Computed values

Task: estimate the r2SCAN result for Ir5O15Sr6 in No. 155.
Answer: cell volume per atom 13.7 A^3/atom

Q: What does r2SCAN give for Ba3O7Ta2 in No. 139?
A: The lightness in the CIE L*a*b* color space is 36, the color coordinate a* is 54, the CIELAB b* is 23 and the metric chroma C*ab is 58.